First-principles data

Q: What does GGA-PBEsol give for NbZr5C2As2 (space group Amm2, orthorhombic)?
A: The average volume per atom is 16.4 Å³ per atom.